At the PBEsol level, Mn<sub>3</sub>Ir<sub>5</sub> (Cmmm) shows an electrical resistivity at 300 K of 16 μΩ-cm.
At the r2SCAN level, lithium magnesium germanate (Pmn2<sub>1</sub>) (at 600 K) shows a frequency at 50% cumulative lattice thermal conductivity of 95 cm-1 and a frequency at 90% cumulative lattice thermal conductivity of 278 cm-1.
According to r²SCAN+SOC, BaAg<sub>2</sub>SiTe<sub>2</sub>Se<sub>2</sub> (C2) (remark: The undoped crystal's own electrons and holes change the coefficient by 10 μV/K or more up to 10¹⁸ per cm³ at 600 K and up to 10¹⁹ at 900 K, and the second set's often at heavier doping and lower temperature too. Those values hang on the gap, and on giving electrons and holes the same relaxation time. r2SCAN usually makes a gap too narrow. HSE06 gives these bands a gap of 0.93 eV) has a 300 K intrinsic carrier concentration of 2.5e+14 cm^-3, a 600 K intrinsic carrier concentration of 1.2e+17 cm^-3 and a 900 K intrinsic carrier concentration of 1.3e+18 cm^-3.
At the r2SCAN level, AgZn<sub>2</sub>AlTe<sub>4</sub> (I-42m) shows an average total dielectric constant (electronic + ionic) of 10.1, a mean polar phonon frequency of 26 meV and an average phonon energy of 17 meV.
According to r2SCAN, ordered CuInSe<sub>0.5</sub>S<sub>1.5</sub> (C2) (at 300 K) has a median MFP of heat-carrying phonons of 190 nm, a median v<sub>g</sub> (heat carriers) of 2.3 km s⁻¹ and a τ<sub>median</sub> of heat-conducting phonons of 82 ps.
According to r²SCAN+U, BaNi<sub>4</sub>O<sub>8</sub> (R-3m) has an average phonon frequency of the Ba atoms of 87 cm-1, an average phonon frequency of the Ni atoms of 337 cm-1 and an average phonon frequency of the O atoms of 488 cm-1.
At the HSE06+SOC level, conduction-band electrons in rubidium beryllium fluoroborate (R-3c) shows a Seebeck coefficient at 600 K and a carrier concentration of 1e+18 cm⁻³ of -507 μV K⁻¹, a Seebeck coefficient at 600 K and a carrier concentration of 1e+19 cm⁻³ of -312 μV K⁻¹ and a Seebeck coefficient at 600 K and a carrier concentration of 1e+20 cm⁻³ of -137 μV K⁻¹.
According to r2SCAN, Hf<sub>2</sub>ZrNi<sub>4</sub>Sb<sub>4</sub> (I-42m) has a one-dimensional rms displacement of Hf atoms at 298 K of 0.062 Å, a one-dimensional rms displacement of Zr atoms at 298 K of 0.063 Å, a one-dimensional rms displacement of Ni atoms at 298 K of 0.070 Å and a one-dimensional rms displacement of Sb atoms at 298 K of 0.068 Å.